First-principles data

compound & symmetry & system & theory & remark & result \\
\hline
CoNiGeSi & No. 31 & (010)-oriented surface, thickness t = 15.8 Å & PBE & - & density of states within about 0.2 eV of the Fermi level 0.644 states/eV per atom \\
Ta2NbC3 & P-3m1 & V substituting for Nb, 1 in 4 & r²SCAN & - & lattice constant a 3.147 Å; lattice constant c 7.697 Å; mean distance from the doped site to its 6 nearest neighbours 2.201 Å; change in volume per atom -1.411 % \\
Ta2W2C3N & Fmm2 & - & PBEsol & - & energy of formation -0.51 eV per atom \\
SnBiSbTe4 & No. 160 & 2D sheet, number of layers: 1 & WC & - & calculated band gap 0.74 eV \\
HfTiS4 (hafnium titanium sulfide) & No. 164 & Sb(Hf) defect, dopant: Sb, 11.1% & PBE+D3(BJ) & doubtful: the moment doesn't fit the electron count, so bands are partly filled on this k-mesh & net spin moment of the cell 0.556 μB; largest spin moment on one atom 0.074 μB \\
HfTiC2 (hafnium titanium carbide) & No. 59 & Mn(Ti) defect, 1 of 8 replaced & PBEsol & doubtful: a missing or small moment may come from starting with too little spin, or none & density of states within about 0.4 eV of the Fermi level 0.323 states/eV per atom \\
HfZr3O8 (hafnium zirconium oxide) & No. 38 & v(Zr)^0 defect (site 2 of 2), 24-atom host supercell, chemical potentials taken from the elemental phases & rSCAN & doubtful: it includes the strain energy of another functional's geometry & defect formation energy 18.64 eV \\
Li3GaAl2O6 & C2/m & (100) surface, 13.0 Å film & PBE0@PBE & - & calculated band gap 4.91 eV \\
Bi4Se3S2Te & No. 8 & - & PBE+D3(BJ) & - & energy of mixing from Bi4Se5Te and Bi4S5Te in the C2/m structure 3.795 meV/atom \\
GeSn2N4 & I-42d & - & LDA & - & energy of formation -0.13 eV per atom \\
HfWTi2O8 & Pmm2 & - & PBEsol & - & lattice constant a 3.963 Å; lattice constant b 6.403 Å; lattice constant c 8.167 Å \\
CdZnIn4O8 (cadmium zinc indium oxide) & No. 119 & Cl(O) defect (next to 3 In and 1 Zn), 1 of 16 replaced & LDA & - & calculated widest gap near the Fermi level 0.801 eV; calculated gap between filled and empty levels 0.000 eV \\
GaSnTe2 (gallium tin telluride) & No. 123 & (110)-oriented surface, thickness t = 6.1 Å & rev-vdW-DF2 & doubtful: it includes the strain energy of another functional's geometry & surface energy 0.27 J/m² \\
Sr2HfTiO6 (strontium hafnium titanium oxide) & No. 225 & - & PBEsol & doubtful: the cell and its end members may not have kept one structure & energy of mixing from SrTiO3 and SrHfO3 in the Pm-3m structure 3.912 meV/atom \\
NbWAl6 & P4/mmm & neutral Nb vacancy, 32-atom cell & r²SCAN & - & density of states within about 0.4 eV of the Fermi level 0.341 states/eV per atom \\
In2AlGaO6 (indium aluminum gallium oxide) & No. 146 & - & r²SCAN & doubtful: it includes the strain energy of another functional's geometry & energy of formation -2.18 eV per atom \\